Simulation summary

| Compound | Space group | Method | Remark | Result |
|---|---|---|---|---|
| Cs2NaZnF6 | Fm-3m | PBEsol | doubtful: the average over energy may be far from the value at the Fermi level itself, and can even change the other way | density of states N(E) averaged over approximately E_F ± 0.2 eV 0.953 states/eV per atom |
| Sn4HfS4Se6 | P3m1 | PET-OMAD-S+D3(BJ) (machine-learned potential) | - | minimum optical phonon frequency ω_min at the Γ point (imaginary modes negative) 17.52 cm-1 |
| BaGeP2S8 | C2/m | HSE06 | - | enthalpy of formation -0.53 eV atom⁻¹ |
| SrTiF5 | C2/c | PET-OMat-S (machine-learned potential) | without LO-TO splitting | highest Γ-point phonon frequency 559 cm-1 |